HfO6RuSr2 (space group P4/mmm, no. 123) by SevenNet-l3i5 (machine-learned potential) → bulk modulus 165 GPa
AlN2Y (space group R-3m, no. 166) by PBEsol → bulk modulus 198 GPa
Zr2Mo5CrN8 (space group P2/m) by PET-OMat-S (machine-learned potential) → bulk modulus 284 GPa
CsCl-type CsF by PBEsol → bulk modulus 32 GPa; vs expt.: CsF (rock-salt, Fm-3m): bulk modulus = 23.5 GPa
CdI2-type I2Mg by PBE+D4 → bulk modulus 18 GPa
MgO6Sn5 (space group Cm, no. 8) by MACE-MPA-0 (machine-learned potential) → bulk modulus 41 GPa
GeTaCSn (space group P3m1) by PET-OMAD-S (machine-learned potential) → bulk modulus 107 GPa
O6RuSnSr2 (space group P4/mmm, no. 123) by MACE-MPA-0 (machine-learned potential) → bulk modulus 151 GPa